Task: estimate the DFT-HSE06 result for Pt on Cd's site in zinc-blende CdTe (space group F-43m) (remark: spin-orbit coupling matters here, and is left out; less sure for a partly filled d or f shell).
Answer: E(1+/0) - E<sub>VBM</sub> 0.13 eV, E<sub>CBM</sub> - E(1+/0) 1.44 eV, E(0/1-) - E<sub>VBM</sub> 0.99 eV and E<sub>CBM</sub> - E(0/1-) 0.59 eV

Task: estimate the G0W0 from r2SCAN + r2SCAN relaxation energies result for the point defect C<sub>Hf</sub> in monoclinic HfO<sub>2</sub> (remark: an unsure finite-size correction; the host's gap may be too narrow; not converged with the cell's size; not checked against measurements).
Answer: E(2-/4-) - E<sub>VBM</sub> 5.19 eV

Q: What does rev-vdW-DF2 give for free-standing 2H-MoS<sub>2</sub> monolayer with I at the S site (remark: such values missed their lab check)?
A: The E(1+/0) - E<sub>VBM</sub> is 1.06 eV, the E<sub>CBM</sub> - E(1+/0) is 0.67 eV, the Fermi-level position of the +1/0 charge-state transition, with the vacuum level as zero is -5.10 eV, the E(0/1-) - E<sub>VBM</sub> is 1.92 eV, the E<sub>CBM</sub> - E(0/1-) is -0.19 eV and the Fermi-level position of the 0/-1 charge-state transition, with the vacuum level as zero is -4.24 eV.

Task: estimate the DD-r2SCAN result for Ir on Si's site in β-Si3N4 (space group P63/m) (net spin 1 μB at charge 0 and 2 μB at charge -1) (remark: the spin is unsure).
Answer: E(0/1-) - E<sub>VBM</sub> 3.18 eV and E<sub>CBM</sub> - E(0/1-) 3.77 eV

Q: What does DFT-r2SCAN give for a substitutional nitrogen impurity (N_O) in an amorphous oxide of In and Ga in the atomic ratio 2:1 (O site originally coordinated by two Ga at 1.87 and 1.89 Å and two In at 2.41 and 2.47 Å) (remark: a learned potential made the glass; not checked against measurements, and a related check on crystals missed; one site in one model)?
A: The E(1+/1-) - E<sub>VBM</sub> is 0.22 eV.

Task: estimate the DFT-r2SCAN result for N occupying the oxygen site in amorphous 1:1:2 In-Ga-Zn oxide (on a threefold-coordinated O site with Ga (1.84, 1.88 Å) and Zn (1.97 Å) neighbors in the pristine host) (remark: a learned potential made the glass; not checked against measurements, and a related check on crystals missed; one site in one model; includes a lasting rearrangement of the glass).
Answer: E(1+/1-) - E<sub>VBM</sub> 1.07 eV

Q: What does r2SCAN+rVV10 with HSE06 band edges give for Zr on As's site in α-As2Te3 (space group C2/m) (on the 4i site with 6 Te neighbours at a mean 2.87 Å) (remark: not converged with the cell's size; spin-orbit coupling matters here, and is left out; less sure for a partly filled d or f shell; a charge may not be stable; this method missed its lab check)?
A: The E(1+/1-) - E<sub>VBM</sub> is 0.73 eV and the E<sub>CBM</sub> - E(1+/1-) is 0.03 eV.

Task: estimate the r2SCAN with HSE06 band edges + a hydrogenic model with r2SCAN's band mass result for I on C's site in 3C-SiC (space group F-43m).
Answer: E(1+/0) - E<sub>VBM</sub> 2.19 eV and E<sub>CBM</sub> - E(1+/0) 0.04 eV

Task: estimate the r2SCAN with HSE06 band edges result for the point defect Sb<sub>Si</sub> in α-quartz SiO<sub>2</sub> (remark: the host's gap may be too narrow; this method missed its lab check).
Answer: E(1+/0) - E<sub>VBM</sub> 3.48 eV, E<sub>CBM</sub> - E(1+/0) 4.31 eV, E(0/1-) - E<sub>VBM</sub> 4.05 eV and E<sub>CBM</sub> - E(0/1-) 3.74 eV

Q: What does DD-r2SCAN give for the point defect Li<sub>Ga</sub> in beta-Ga<sub>2</sub>O<sub>3</sub> (space group C2/m, no. 12) (at the Ga site with 4 O neighbors (average distance 1.84 Å), spin moment 2 μB in the 0 charge state and 1 μB in the -1 charge state)?
A: The E(0/1-) - E<sub>VBM</sub> is 2.15 eV and the E<sub>CBM</sub> - E(0/1-) is 3.39 eV.

Q: What does r2SCAN with HSE06 band edges give for the point defect Cl<sub>C</sub> in B<sub>4</sub>C (space group Cm, no. 8) (at the 2a Wyckoff position with 4 B nearest neighbours, average distance 1.56 Å) (remark: the carriers may be the host's own; the host's gap may be too narrow)?
A: The E(0/2-) - E<sub>VBM</sub> is 3.14 eV and the E<sub>CBM</sub> - E(0/2-) is 0.66 eV.

Q: What does r2SCAN with HSE06 band edges give for Mn on Zr's site in ZrO2 (space group P42/nmc) (remark: less sure for a partly filled d or f shell; a charge may not be stable; the host's gap may be too narrow; this method missed its lab check)?
A: The E(3+/2+) - E<sub>VBM</sub> is 0.78 eV, the E<sub>CBM</sub> - E(3+/2+) is 4.93 eV, the E(2+/1+) - E<sub>VBM</sub> is 0.89 eV and the E<sub>CBM</sub> - E(2+/1+) is 4.82 eV.